Simulation summary

According to r2SCAN on r2SCAN+rVV10 geometries, a free-standing (101) film of 5 cation layers cut from tetragonal (P42/nmc) Hf0.5Zr0.5O2 (indexed on a 3.6 × 3.6 × 5.2 Å cell, Hf and Zr in alternate planes, with 4 × (O added as a peroxide) on each face per 45 Å² cell) (remark: not checked against measurements; it may have no barrier to the lower form; only metastable) has a surface energy σ (mean of both faces, relative to the crystal and free O2 at 0 K) of 2.0 J/m², a formation energy relative to monoclinic P21/c bulk and gas-phase O2 at 0 K of 690.1 meV per cation and an absolute value of the vacuum-level discontinuity across the film of 0.07 eV.
At the one-shot HSE06 on r2SCAN+rVV10 orbitals and geometries level, a free-standing (001) film of 6 cation layers cut from tetragonal (P42/nmc) HfO2 (indexed on a 3.6 × 3.6 × 5.2 Å cell, bare) (remark: not checked against measurements; it may have no barrier to the lower form; only metastable) shows a surface energy σ (mean of both faces) of 1.3 J/m² and an energy difference E − Em (m: bulk monoclinic P21/c phase) of 507.9 meV per cation.
According to PBEsol on r2SCAN+rVV10 geometries, a free-standing (100) film of 3 cation layers cut from polar orthorhombic (Pca21) ZrO2 (polar axis c, bare) (remark: not checked against measurements; it may have no barrier to the lower form; only metastable) has a surface energy σ (mean of both faces) of 1.8 J/m², an energy difference E − Em (m: bulk monoclinic P21/c phase) of 1012.5 meV per cation and an absolute value of the vacuum-level discontinuity across the film of 0.19 eV.
According to RPBE on rescaled PBEsol geometries, a (0001)-oriented hexagonal Co surface (P63/mmc) (unreconstructed) (remark: not checked against measurements) has a surface energy σ of 1.9 J/m². In experiments on Co (Fm-3m), the mean surface energy is 1.95 J/m² (solid at melting point).
According to RPBE on rescaled PBEsol geometries, a (211)-oriented cubic W surface (Im-3m) (unreconstructed) (remark: not checked against measurements) has a surface energy σ of 3.3 J/m². When W (Im-3m) is measured, the mean surface energy is 2.9 J/m² (crystal-vapor).